We ran PBEsol on Zr substituting for C (ZrC) in 4H-silicon carbide (P6<sub>3</sub>mc, no. 186) (4H structure, zirconium off-center at the quasicubic carbon site, in the +2 charge state) (remark: from a small supercell, whose images affect the defect strongly) and found that its on-site spring constant k<sub>min</sub> of zirconium in the most compliant direction is 10.5 eV/Å², its middle eigenvalue of the on-site force-constant matrix of Zr is 20.3 eV/Å² and its largest eigenvalue of the on-site force-constant matrix of Zr is 36.7 eV/Å².
When Zr substituting for Sn (ZrSn) in rutile stannic oxide (P4<sub>2</sub>/mnm, no. 136) (charge state q = 0) is calculated with HSE06, the on-site spring constant k<sub>min</sub> of zirconium in the most compliant direction is 15.5 eV/Å², the middle eigenvalue of the on-site force-constant matrix of Zr is 21.5 eV/Å² and the largest eigenvalue of the on-site force-constant matrix of Zr is 28.3 eV/Å².